Within transition-state theory on rev-vdW-DF2//r²SCAN+rVV10, the etch step (*O)Si(OH)3 + H2O(g) → *OH + Si(OH)4(g) (H2O breaking the last Si-O back bond, with a neighbouring group of the surface as the proton's relay; once the site has reacted with 2 H2O) on α-cristobalite SiO2(101) at a single-silanol coverage of 4.9 groups/nm² (cell area 1.63 nm²) (remark: r2SCAN+rVV10 missed its lab check on barriers) is found to have a log10 of the rate of crossing the barrier in s⁻¹ (from the gas at 1 Torr, per free site, 25 °C) of -12.4, a log10 of the rate of crossing the barrier in s⁻¹ (from the gas at 1 Torr, per free site, 250 °C) of -6.8, a log10 of the rate of crossing the barrier in s⁻¹ (from the gas at 1 Torr, per free site, 600 °C) of -3.7, a log10 of the rate constant of crossing the barrier in s⁻¹ (from the adsorbed state, 25 °C) of -12.2, a log10 of the rate constant of crossing the barrier in s⁻¹ (from the adsorbed state, 250 °C) of -1.9 and a log10 of the rate constant of crossing the barrier in s⁻¹ (from the adsorbed state, 600 °C) of 3.5.
Within transition-state theory on rev-vdW-DF2//r²SCAN+rVV10, the etch step (*Si)3SiCl + HF(g) → (*Si)2SiClF + *SiH (HF breaking the Si-Si back bond) on Si(111) with one Cl on each top Si atom (1.15 nm² supercell) (remark: r2SCAN+rVV10 missed its lab check on barriers; a higher saddle may lie on the way; other bonds change too) is found to have a log10 of the rate of crossing the barrier in s⁻¹ (from the gas at 1 Torr, per free site, 25 °C) of -30.6, a log10 of the rate of crossing the barrier in s⁻¹ (from the gas at 1 Torr, per free site, 250 °C) of -16.3, a log10 of the rate of crossing the barrier in s⁻¹ (from the gas at 1 Torr, per free site, 600 °C) of -8.6 and a log10 of the rate constant of crossing the barrier in s⁻¹ (from the adsorbed state, 25 °C) of -24.1.
Within transition-state theory on r²SCAN+rVV10, the reaction PH3(g) → PH2* + H* (dissociative adsorption) at the two atoms of one dimer (bare Ge and bare Ge) on clean 2×1 two-atomic-layer Ge film on Si(001) (2.36 nm² supercell) (remark: this method missed its lab check on barriers) is found to have a log10 of the rate of crossing the barrier in s⁻¹ (from the gas at 1 Torr, per free site, 400 °C) of 2.9, a log10 of the rate of crossing the barrier in s⁻¹ (from the gas at 1 Torr, per free site, 600 °C) of 2.8, a log10 of the rate of crossing the barrier in s⁻¹ (from the gas at 1 Torr, per free site, 800 °C) of 2.8, a log10 of the rate of crossing the barrier in s⁻¹ (from the gas at 1 Torr, per free site, 1000 °C) of 2.8, a log10 of the rate constant of crossing the barrier in s⁻¹ (from the adsorbed state, 400 °C) of 5.8 and a log10 of the rate constant of crossing the barrier in s⁻¹ (from the adsorbed state, 600 °C) of 7.3.